* two-atom system of uncharged Ar and Ga in free space, lowest-lying state found, classical elastic scattering, repulsive part of the interaction, vs. relative kinetic energy: scalar-relativistic CCSD(T) (remark: not checked against measurements) momentum-transfer cross section at 100 eV 3.59 Å², momentum-transfer cross section at 300 eV 2.03 Å², momentum-transfer cross section at 1000 eV 1.03 Å²
* two-atom system of uncharged C and Ba in free space, lowest-lying state found, classical elastic scattering, repulsive part of the interaction, vs. relative kinetic energy: scalar-relativistic r2SCAN (remark: not checked against measurements) momentum-transfer cross section at 100 eV 3.01 Å², momentum-transfer cross section at 300 eV 1.72 Å², momentum-transfer cross section at 1000 eV 0.807 Å², momentum-transfer cross section at 3000 eV 0.352 Å²
* two-atom system of uncharged Ti and Te in free space, lowest-lying state found, classical elastic scattering, repulsive part of the interaction, vs. relative kinetic energy: scalar-relativistic LDA (remark: not checked against measurements) momentum-transfer cross section at 100 eV 4.66 Å², momentum-transfer cross section at 300 eV 2.85 Å², momentum-transfer cross section at 1000 eV 1.46 Å², momentum-transfer cross section at 3000 eV 0.746 Å²
* two-atom system of uncharged Cd and I in free space, lowest-lying state found, classical elastic scattering, repulsive part of the interaction, vs. relative kinetic energy: scalar-relativistic Hartree-Fock (remark: not checked against measurements) momentum-transfer cross section at 100 eV 5.61 Å², momentum-transfer cross section at 300 eV 3.66 Å², momentum-transfer cross section at 1000 eV 2.08 Å², momentum-transfer cross section at 3000 eV 1.12 Å²
* two-atom system of uncharged Xe and Tl in free space, lowest-lying state found, classical elastic scattering, repulsive part of the interaction, vs. relative kinetic energy: scalar-relativistic ωB97M-V (remark: not checked against measurements) momentum-transfer cross section at 100 eV 6.31 Å², momentum-transfer cross section at 300 eV 4.06 Å², momentum-transfer cross section at 1000 eV 2.36 Å², momentum-transfer cross section at 3000 eV 1.31 Å²
* isolated system of two neutral neon atoms, lowest-lying state found, classical elastic scattering, repulsive part of the interaction, vs. relative kinetic energy: scalar-relativistic LDA (remark: the same calculation in r2SCAN missed its lab check on noble gases' repulsion below 80 eV) momentum-transfer cross section at 100 eV 2.00 Å², momentum-transfer cross section at 300 eV 0.945 Å², momentum-transfer cross section at 1000 eV 0.410 Å², momentum-transfer cross section at 3000 eV 0.158 Å²
* two-atom system of uncharged Zn and Bi in free space, lowest-lying state found, classical elastic scattering, repulsive part of the interaction, vs. relative kinetic energy: scalar-relativistic PBE0 (remark: not checked against measurements) momentum-transfer cross section at 100 eV 4.82 Å², momentum-transfer cross section at 300 eV 3.14 Å², momentum-transfer cross section at 1000 eV 1.78 Å², momentum-transfer cross section at 3000 eV 0.983 Å²
* an isolated pair of neutral Ag and Ba atoms, lowest electronic state found, classical scattering by the repulsive part of the potential, by centre-of-mass energy: scalar-relativistic ωB97M-V (remark: not checked against measurements) momentum-transfer cross section at 100 eV 5.43 Å², momentum-transfer cross section at 300 eV 3.56 Å², momentum-transfer cross section at 1000 eV 2.05 Å², momentum-transfer cross section at 3000 eV 1.11 Å²
* an isolated pair of neutral Sb and Re atoms, lowest electronic state found, classical scattering by the repulsive part of the potential, by centre-of-mass energy: scalar-relativistic MP2 (remark: not checked against measurements) momentum-transfer cross section at 100 eV 5.64 Å²
* two-atom system of uncharged Sc and Hg in free space, lowest-lying state found, classical elastic scattering, repulsive part of the interaction, vs. relative kinetic energy: scalar-relativistic CCSD(T) (remark: not checked against measurements) momentum-transfer cross section at 100 eV 4.68 Å²
* two-atom system of uncharged Sc and Br in free space, lowest-lying state found, classical elastic scattering, repulsive part of the interaction, vs. relative kinetic energy: scalar-relativistic MP2 (remark: not checked against measurements; less sure, as one determinant describes the pair poorly) momentum-transfer cross section at 100 eV 4.14 Å², momentum-transfer cross section at 300 eV 2.45 Å², momentum-transfer cross section at 1000 eV 1.20 Å², momentum-transfer cross section at 3000 eV 0.587 Å²
* isolated system of two neutral magnesium atoms, lowest-lying state found, classical elastic scattering, repulsive part of the interaction, vs. relative kinetic energy: scalar-relativistic MP2 (remark: not checked against measurements) momentum-transfer cross section at 100 eV 2.39 Å², momentum-transfer cross section at 300 eV 1.33 Å², momentum-transfer cross section at 1000 eV 0.534 Å², momentum-transfer cross section at 3000 eV 0.212 Å²
* two-atom system of uncharged Ni and Rh in free space, lowest-lying state found, classical elastic scattering, repulsive part of the interaction, vs. relative kinetic energy: scalar-relativistic LDA (remark: not checked against measurements) momentum-transfer cross section at 100 eV 3.78 Å², momentum-transfer cross section at 300 eV 2.44 Å², momentum-transfer cross section at 1000 eV 1.38 Å², momentum-transfer cross section at 3000 eV 0.758 Å²
* two-atom system of uncharged Os and Pt in free space, lowest-lying state found, classical elastic scattering, repulsive part of the interaction, vs. relative kinetic energy: scalar-relativistic MP2 (remark: not checked against measurements; less sure, as one determinant describes the pair poorly; far from CCSD(T), as second order isn't enough) momentum-transfer cross section at 100 eV 5.30 Å², momentum-transfer cross section at 300 eV 3.67 Å²
* two-atom system of uncharged Pd and I in free space, lowest-lying state found, classical elastic scattering, repulsive part of the interaction, vs. relative kinetic energy: scalar-relativistic r2SCAN (remark: not checked against measurements) momentum-transfer cross section at 100 eV 5.33 Å², momentum-transfer cross section at 300 eV 3.53 Å², momentum-transfer cross section at 1000 eV 2.00 Å², momentum-transfer cross section at 3000 eV 1.09 Å²
* isolated system of two neutral platinum atoms, lowest-lying state found, classical elastic scattering, repulsive part of the interaction, vs. relative kinetic energy: scalar-relativistic ωB97M-V (remark: not checked against measurements) momentum-transfer cross section at 100 eV 5.57 Å², momentum-transfer cross section at 300 eV 3.76 Å², momentum-transfer cross section at 1000 eV 2.28 Å², momentum-transfer cross section at 3000 eV 1.34 Å²
* an isolated pair of neutral S and Rh atoms, lowest electronic state found, classical scattering by the repulsive part of the potential, by centre-of-mass energy: scalar-relativistic ωB97M-V (remark: not checked against measurements) momentum-transfer cross section at 100 eV 3.61 Å², momentum-transfer cross section at 300 eV 2.32 Å², momentum-transfer cross section at 1000 eV 1.21 Å², momentum-transfer cross section at 3000 eV 0.588 Å²
* two-atom system of uncharged Kr and Sr in free space, lowest-lying state found, classical elastic scattering, repulsive part of the interaction, vs. relative kinetic energy: scalar-relativistic PBE0 (remark: not checked against measurements) momentum-transfer cross section at 100 eV 5.29 Å², momentum-transfer cross section at 300 eV 3.06 Å², momentum-transfer cross section at 1000 eV 1.55 Å², momentum-transfer cross section at 3000 eV 0.812 Å²
* an isolated pair of neutral Be and W atoms, lowest electronic state found, classical scattering by the repulsive part of the potential, by centre-of-mass energy: scalar-relativistic PBE0 (remark: not checked against measurements) momentum-transfer cross section at 100 eV 2.35 Å², momentum-transfer cross section at 300 eV 1.33 Å², momentum-transfer cross section at 1000 eV 0.621 Å², momentum-transfer cross section at 3000 eV 0.274 Å²
* two-atom system of uncharged As and Kr in free space, lowest-lying state found, classical elastic scattering, repulsive part of the interaction, vs. relative kinetic energy: scalar-relativistic Hartree-Fock (remark: not checked against measurements) momentum-transfer cross section at 100 eV 4.53 Å², momentum-transfer cross section at 300 eV 2.68 Å², momentum-transfer cross section at 1000 eV 1.43 Å², momentum-transfer cross section at 3000 eV 0.751 Å²
* two-atom system of uncharged P and Rh in free space, lowest-lying state found, classical elastic scattering, repulsive part of the interaction, vs. relative kinetic energy: scalar-relativistic r2SCAN (remark: not checked against measurements) momentum-transfer cross section at 100 eV 3.59 Å², momentum-transfer cross section at 300 eV 2.29 Å², momentum-transfer cross section at 1000 eV 1.18 Å², momentum-transfer cross section at 3000 eV 0.568 Å²
* two-atom system of uncharged F and Zn in free space, lowest-lying state found, classical elastic scattering, repulsive part of the interaction, vs. relative kinetic energy: scalar-relativistic MP2 (remark: not checked against measurements) momentum-transfer cross section at 100 eV 2.44 Å², momentum-transfer cross section at 300 eV 1.40 Å², momentum-transfer cross section at 1000 eV 0.666 Å², momentum-transfer cross section at 3000 eV 0.306 Å²
* two-atom system of uncharged Be and In in free space, lowest-lying state found, classical elastic scattering, repulsive part of the interaction, vs. relative kinetic energy: scalar-relativistic r2SCAN (remark: not checked against measurements) momentum-transfer cross section at 100 eV 2.42 Å², momentum-transfer cross section at 300 eV 1.33 Å², momentum-transfer cross section at 1000 eV 0.579 Å², momentum-transfer cross section at 3000 eV 0.241 Å²
* an isolated pair of neutral Cr and Ga atoms, lowest electronic state found, classical scattering by the repulsive part of the potential, by centre-of-mass energy: scalar-relativistic r2SCAN (remark: not checked against measurements) momentum-transfer cross section at 100 eV 3.59 Å², momentum-transfer cross section at 300 eV 2.16 Å², momentum-transfer cross section at 1000 eV 1.10 Å², momentum-transfer cross section at 3000 eV 0.571 Å²